{"formula": "MnZr3Se6", "sg": "R-3", "xc": "HSE06 hybrid DFT", "theoretical VBM–CBM gap [eV]": 0.0}
{"formula": "triclinic C5H7N3OS2", "sg": "#2", "xc": "r2SCAN+rVV10", "conduction-band effective mass at 30° from the a axis [m₀]": 1.8, "conduction-band effective mass at 8° from [101] [m₀]": 4.7, "conduction-band effective mass 7° off the ac-plane normal [m₀]": 8.8}